DFT results

With r2SCAN, we obtain for a (0001)-oriented surface of MoRu₃ (P6₃/mmc) (slab thickness = 12.9 Å) a near-Fermi-level density of states (DOS, window half-width ≈ 0.2 eV) of 0.888 states/eV per atom. Calculations on 3C-silver with PBEsol yield a near-Fermi-level density of states (DOS, window half-width ≈ 0.2 eV) of 0.275 states/eV per atom and a mean carrier speed at the Fermi energy of 13.86 10⁵ m/s. Calculations on a (100)-oriented surface of SrAgNiAs₂ (I4̄m2) (slab thickness = 4.3 Å) with PBE (remark: doubtful) yield a near-Fermi-level density of states (DOS, window half-width ≈ 0.2 eV) of 0.395 states/eV per atom. Calculations on a (112̄0)-oriented surface of PtNi₂Si₆ (P3̄m1) (slab thickness = 5.9 Å) with PBEsol yield a near-Fermi-level density of states (DOS, window half-width ≈ 0.2 eV) of 0.509 states/eV per atom. With WC, we obtain for a (100)-cut slab of TaMoGe₂Si₂ (~8 Å thick, indexed on the ordered crystal's axes, outermost Ge replaced by C) a near-Fermi-level density of states (DOS, window half-width ≈ 0.2 eV) of 0.520 states/eV per atom. Calculations on Li₂CuGe (F4̄3m) with rSCAN yield a near-Fermi-level density of states (DOS, window half-width ≈ 0.2 eV) of 0.257 states/eV per atom and a mean carrier speed at the Fermi energy of 9.466 10⁵ m/s. With r2SCAN, we obtain for the (110) surface of Cr3Si (Fm-3m) (4.0 Å film) (remark: doubtful) a near-Fermi-level density of states (DOS, window half-width ≈ 0.2 eV) of 0.669 states/eV per atom, a spin polarization P close to the Fermi level of -6.74 % and a maximum local spin moment of 2.755 μB. With LDA, we obtain for a freestanding sheet of FeCoSeTe (Pmm2) (layer count 2) (remark: doubtful) a near-Fermi-level density of states (DOS, window half-width ≈ 0.2 eV) of 0.514 states/eV per atom. Calculations on a (001)-oriented surface of Ni₃Sn₂Sb₂ (C2/m) (slab thickness = 5.1 Å) with r2SCAN yield a near-Fermi-level density of states (DOS, window half-width ≈ 0.2 eV) of 0.515 states/eV per atom. With LDA, we obtain for MnSiSb₂ (P3m1) a near-Fermi-level density of states (DOS, window half-width ≈ 0.2 eV) of 0.579 states/eV per atom, a mean carrier speed at the Fermi energy of 3.461 10⁵ m/s, a spin polarization P close to the Fermi level of -46.26 % and a maximum local spin moment of 3.100 μB. With r2SCAN, we obtain for SrFe₂As₂ (Sr-122) (I4/mmm) (remark: doubtful) a near-Fermi-level density of states (DOS, window half-width ≈ 0.2 eV) of 0.601 states/eV per atom. With PW91, we obtain for Ag₂NiSn (Pmn2₁) a near-Fermi-level density of states (DOS, window half-width ≈ 0.2 eV) of 0.443 states/eV per atom. With PBEsol, we obtain for a freestanding sheet of ZrSnSe₂Te₂ (Pm) (layer count 2) a near-Fermi-level density of states (DOS, window half-width ≈ 0.2 eV) of 0.270 states/eV per atom. With r²SCAN+D3(BJ), we obtain for a (110)-cut slab of Cs (cesium) (ca. 8 Å thick, outermost cesium exchanged for rubidium) a near-Fermi-level density of states (DOS, window half-width ≈ 0.2 eV) of 1.057 states/eV per atom. With r2SCAN, we obtain for a (001)-oriented surface of Ta₂C (tantalum hemicarbide) (Fd3̄m) (slab thickness = 8.8 Å) a near-Fermi-level density of states (DOS, window half-width ≈ 0.2 eV) of 0.605 states/eV per atom. Calculations on a (010)-oriented surface of TiIrO₄ (P2₁/c) (slab thickness = 7.3 Å) with PBEsol yield a near-Fermi-level density of states (DOS, window half-width ≈ 0.2 eV) of 0.438 states/eV per atom.